Calculated properties

When an adatom of F on free-standing monolayer WS2 (2H) under 2% biaxial tension is calculated with r2SCAN+rVV10 (remark: such values missed their lab check), the (+1/0) level relative to the valence band maximum is 0.30 eV, the (+1/0) level's depth below the conduction band minimum is 1.17 eV, the ε(+1/0) vs. vacuum is -5.51 eV, the (0/−1) level relative to the valence band maximum is 0.90 eV, the (0/−1) level's depth below the conduction band minimum is 0.57 eV and the ε(0/-1) vs. vacuum is -4.91 eV.